Computed values

Formula; Case; Method; Remark; Result
Br₂ on fluorinated α-Al₂O₃(0001) with 15.3 bridging F/nm²; adsorbed as the whole molecule, 0.73 per square nanometre; r2SCAN+rVV10; -; "slab deformation energy 0.00 eV; adsorbate contribution to the deformation energy 0.00 eV; adsorbate-surface interaction energy E_int at the adsorbed geometry -0.21 eV; ΔE_c,nl on adsorption (nonlocal dispersion term) -0.16 eV; ZPE change on adsorption 0.01 eV; highest harmonic vibrational frequency of the adsorbate 324 cm⁻¹"
RuCp2 adsorbed on bare Ti(0001); adsorbed as the whole molecule, 0.84 per square nanometre; r2SCAN+rVV10; "partly dissociated, with a bond stretched by over 18%; may include a change of the slab's magnetic state; the slab's magnetism is unchecked; the slab's magnetism is probably much exaggerated; at best metastable, as a reacted form is lower in r2SCAN+rVV10"; "slab deformation energy 0.70 eV; adsorbate contribution to the deformation energy 8.76 eV; adsorbate-surface interaction energy E_int at the adsorbed geometry -13.44 eV; ΔE_c,nl on adsorption (nonlocal dispersion term) -0.93 eV"